First-principles data

tetragonal CsBa2Sr4Ca2H5S6 (I4/mmm, tetragonal) by r²SCAN+U ΔSCF, scaled to measurement → estimated E_abs (Ce³⁺, lowest 4f→5d) 2.16 eV
Ca2ThBrF5 (R-3m), (0001) surface by r²SCAN+rVV10 → valence band maximum below the vacuum level 3.88 eV
tetragonal Ir2AgP2Cl (P4mm, tetragonal) by DFT-r2SCAN → average volume per atom 23.1 Å³/atom
Li3Y4AgSe8 (R-3m) by DFT-r2SCAN → volumetric mass density 4.92 g cm⁻³, decomposition energy (negative if stable) 12 meV atom⁻¹, energy of cohesion 4.59 eV per atom
monoclinic Sr15Cu32MgO32 (C2, monoclinic) by B3LYP → magnetic moment 0.00 μB/atom
monoclinic Rb3SrIO6 (C2/c, monoclinic) by DFT-HSE06 → calculated E_g 3.60 eV
orthorhombic Ta11TcGe24 (C222, orthorhombic) by DFT-PBEsol → enthalpy of formation -0.30 eV per atom
triclinic ordered K0.5Li0.5Sn (P-1, triclinic) by r²SCAN+rVV10 → enthalpy of formation -0.28 eV per atom